non-crystalline InGaZnO4 formed by cooling at 270 kelvin per picosecond, Zn atom (bonded to 4 O and 1 H; to 4 O without the defect; 1.88 Å from the defect) at an O vacancy with one H 2.1 Å away (charge -1; as H on metal; the missing O was bonded to 1 Ga and 3 Zn; the metals nearest to the vacant site are Ga at 1.7 Å, Zn at 1.8 Å, Zn at 2.0 Å, Zn at 2.6 Å and Zn at 2.7 Å) by HSE06 on r2SCAN geometries (remark: such values missed their lab check; a learned potential made the glass; it may ionize in a larger cell; metals trap two of the electrons, and in HSE06 such forms are almost never as stable as charge +1; includes a lasting rearrangement of the glass) -> nuclear quadrupole coupling constant C_Q of ⁶⁷Zn -21.9 MHz
amorphous ternary oxide containing indium and zinc in a mole ratio of 2 to 1, Zn atom (bonded to 4 O; 3.51 Å from the defect) at an O vacancy holding one H (charge -1; as H on metal; the missing O was bonded to 2 In and 2 Zn; nearest metals Zn at 1.8 Å, In at 1.8 Å, Zn at 2.3 Å, In at 2.3 Å and Zn at 3.3 Å) by HSE06 on r2SCAN geometries (remark: such values missed their lab check; a learned potential made the glass; the structure isn't a minimum in HSE06; it may ionize in a larger cell; metals trap two of the electrons, and in HSE06 such forms are almost never as stable as charge +1) -> nuclear quadrupole coupling constant C_Q of ⁶⁷Zn 38.8 MHz
amorphous ternary oxide containing indium and zinc in a mole ratio of 1 to 1, Zn atom (bonded to 5 O; to 4 O without the defect; 2.51 Å from the defect) at interstitial H (charge -1; as a hydroxyl; nearest metals Zn at 2.5 Å, Zn at 2.5 Å, In at 2.6 Å, In at 2.9 Å and In at 3.1 Å) by r2SCAN (remark: such values missed their lab check; a learned potential made the glass; it may ionize in a larger cell; metals trap two of the electrons, and in HSE06 such forms are almost never as stable as charge +1; includes a lasting rearrangement of the glass) -> nuclear quadrupole coupling constant C_Q of ⁶⁷Zn -18.8 MHz, asymmetry ηQ of the quadrupole coupling tensor 0.65
amorphous In-Ga-Zn oxide (In:Ga:Zn = 5:1:6), Zn atom (bonded to 4 O; 3.90 Å from the defect) at an O vacancy with one H 3.3 Å away (charge -1; as H on metal; the missing O was bonded to 2 In and 2 Zn; the metals nearest to the vacant site are In at 1.6 Å, Zn at 1.8 Å, Zn at 2.0 Å, Zn at 2.3 Å and Zn at 3.6 Å) by r2SCAN (remark: such values missed their lab check; a learned potential made the glass; it may ionize in a larger cell; metals trap two of the electrons, and in HSE06 such forms are almost never as stable as charge +1) -> nuclear quadrupole coupling constant C_Q of ⁶⁷Zn -17.2 MHz, asymmetry ηQ of the quadrupole coupling tensor 0.24
amorphous In-Ga-Zn-O (In:Ga:Zn = 1:1:2), Zn atom (bonded to 4 O; 2.57 Å from the defect) at interstitial H (charge -1; as H on metal; nearest metals Ga at 1.6 Å, In at 2.2 Å, Zn at 2.6 Å, Zn at 2.7 Å and Ga at 3.6 Å) by r2SCAN (remark: such values missed their lab check; a learned potential made the glass; usually not the lowest form at this charge; includes a lasting rearrangement of the glass) -> nuclear quadrupole coupling constant C_Q of ⁶⁷Zn -25.8 MHz, asymmetry ηQ of the quadrupole coupling tensor 0.43
amorphous ternary oxide containing gallium and zinc in a mole ratio of 1 to 5, Zn atom (bonded to 4 O; 2.96 Å from the defect) at an O vacancy holding two H (charge +2; as one H on metal and a hydroxyl; the missing O was bonded to 4 Zn; nearest metals Zn at 1.9 Å, Zn at 1.9 Å, Zn at 2.3 Å, Zn at 2.9 Å and Zn at 3.1 Å) by HSE06 on r2SCAN geometries (remark: such values missed their lab check; a learned potential made the glass) -> nuclear quadrupole coupling constant C_Q of ⁶⁷Zn 32.4 MHz
amorphous In-Ga-Zn-O (In:Ga:Zn = 1:3:2), Zn atom (bonded to 4 O; 3.99 Å from the defect) at an O vacancy (charge 0; the missing O was bonded to 1 In, 1 Ga and 2 Zn; nearest metals In at 1.5 Å, Zn at 1.8 Å, Ga at 2.0 Å, Zn at 2.5 Å and Ga at 3.6 Å) by LAK on r2SCAN geometries (remark: such values missed their lab check; a learned potential made the glass) -> nuclear quadrupole coupling constant C_Q of ⁶⁷Zn 26.2 MHz
amorphous In-Ga-Zn-O (In:Ga:Zn = 1:3:6), Zn atom (bonded to 5 O; to 4 O without the defect; 2.75 Å from the defect) at interstitial H (charge -1; as a hydroxyl; nearest metals Zn at 2.6 Å, Zn at 2.6 Å, Zn at 2.6 Å, Ga at 2.7 Å and Zn at 2.7 Å) by LAK on r2SCAN geometries (remark: such values missed their lab check; a learned potential made the glass; metals trap two of the electrons, and in HSE06 such forms are almost never as stable as charge +1; includes a lasting rearrangement of the glass) -> nuclear quadrupole coupling constant C_Q of ⁶⁷Zn 21.6 MHz